First-principles data

Si3≡C• hollow-site adatom near the SiO2/4H-SiC interface, polar faces, model 3 (0.5 Å into the amorphous SiO2 from interface 1, the Si face, (0001), of 4H-SiC against SiO2, total charge 0, reaction: C• + H2 → C-H + H) was studied in r2SCAN+rVV10 (remark: one path at one site in one model; the reactants have a lower arrangement; the same calculation in HSE06 missed its lab check), where its energy of the reaction-path starting point relative to the neutral dangling bond and H2 at infinite separation equals 0.26 eV.